First-principles data

K6PdTe2 [No. 189]
functional: r2SCAN+rVV10
density ρ: 2.92 g/cc
energy above the convex hull of competing phases: 56 meV/atom
cohesive energy per atom: 2.42 eV/atom

potassium pyrosulfate (K2S2O7) [No. 15]
functional: r2SCAN
density ρ: 2.58 g/cc
energy above the convex hull of competing phases: -61 meV/atom
cohesive energy per atom: 4.31 eV/atom
measured: density = 2.512 g/cm³ (298 K)